Calculated properties

1. Cd4ZnS5 in R3m, (11-20) surface, 8.1 Å film: Stillinger-Weber (force field) surface energy 0.95 J/m²
2. La2AuGa7 in P-4m2: vdW-DF-C09 density of states within about 0.4 eV of the Fermi level 0.307 states/eV per atom
3. monoclinic AgNCO in P21/m, atomically thin sheet, 1 layer thick: GAM ionization energy 7.22 eV
4. orthorhombic Y3RhAlIn2Ge2 in Ama2: r2SCAN meta-GGA density of states within about 0.4 eV of the Fermi level 0.307 states/eV per atom, energy of mixing from Y3RhAl3Ge2 and Y3RhIn3Ge2 in the P-62m structure 3.883 meV/atom
5. rhombohedral BiSbTe3 in R3m, atomically thin sheet, 1 layer thick: r²SCAN+D3(BJ) (remark: doubtful) electron affinity 4.23 eV
6. monoclinic Ti3NbCo8 in Cm, point defect V_Co^{0} (site 1 of 4), 36-atom host supercell: SOGGA11 density of states within about 0.4 eV of the Fermi level 1.426 states/eV per atom
7. trigonal Ca9Sn3O2 in P-3m1, point defect As_Sn (site 2 of 2), site fraction 1/6: HSE06 hybrid DFT (remark: doubtful: it includes the strain energy of another functional's geometry) substitution energy 0.14 eV
8. tetragonal ScRhCu2 in P4/mmm, point defect V_Rh^{0}, 32-atom host supercell: HSE12s density of states within about 0.4 eV of the Fermi level 0.270 states/eV per atom
9. YCo3O6 in C2/m, Ir substituting for Co (site 1 of 2), 1 in 9: DFT (PBEsol) calculated widest gap near the Fermi level 0.894 eV, calculated gap between filled and empty levels 0.894 eV
10. tetragonal Mg12AuIn3 in P4/mmm: HSE06 hybrid DFT density of states within about 0.4 eV of the Fermi level 0.381 states/eV per atom
11. orthorhombic Ca2ScO3 in Immm: MACE-MPA-0 (machine-learned potential) shear modulus (Hill average) 67.29 GPa, Young's modulus (Hill average) 165.9 GPa, Poisson's ratio (Hill average) 0.233, longitudinal speed of sound in a polycrystal 7.380 km/s, transverse speed of sound in a polycrystal 4.354 km/s, elastic Debye temperature 603.3 K
12. tetragonal MgZr2Pd9 in P4/mmm: r²SCAN+SOC density of states within about 0.4 eV of the Fermi level 0.474 states/eV per atom
13. tetragonal Ti2TaNi (110) in P4/mmm, 8.4 Å slab: r2SCAN meta-GGA work function 4.27 eV
14. trigonal Lu2SnCl2 in P-3m1, atomically thin sheet, 2L: LDA (VWN)+SOC density of states within about 0.2 eV of the Fermi level 0.241 states/eV per atom
15. trigonal Ca3Zn2Ga in P-3m1: DFT (PBEsol) volume 23.6 Å³ per atom
16. orthorhombic Zr3Fe (100) in Cmcm, 4.9 Å slab: PBEsol+DMFT calculated band gap 0.00 eV
17. Pd3S8 in R-3: r2SCAN meta-GGA density of states within about 0.4 eV of the Fermi level 0.457 states/eV per atom
18. orthorhombic NbVMo3 (110) in Cmcm, 8.5 Å slab: r2SCAN meta-GGA surface energy 3.05 J/m²
19. monoclinic CsIn5S8 in C2/m, point defect Cl_S (site 3 of 4), 6.25% Cl substitution: r2SCAN meta-GGA lattice constant a 19.31 Å, lattice constant b 3.885 Å, lattice constant c 9.479 Å, mean distance from the doped site to its 3 nearest neighbours 2.828 Å, change in volume per atom 1.309 %
20. monoclinic Ga2Al3AsSb4 (010) in Cm, 6.4 Å slab: r2SCAN meta-GGA ionization energy 5.12 eV
21. hexagonal NbRuCo in P63/mmc: MACE-MPA-0 (machine-learned potential) volume 14.1 Å³ per atom
22. HfPdCu in P4/nmm, Co substituting for Pd, 1 in 8: r2SCAN meta-GGA density of states within about 0.4 eV of the Fermi level 0.348 states/eV per atom
23. tetragonal La4Ni3Sb8 in P-4m2, point defect V_Ni^{0} (site 2 of 3), 30-atom host supercell: DFT (PBEsol) (remark: doubtful) density of states within about 0.4 eV of the Fermi level 0.605 states/eV per atom
24. Y2NiZn, (110) film, about 10 Å thick, with Sc for the outermost Y: vdW-DF-cx work function 2.86 eV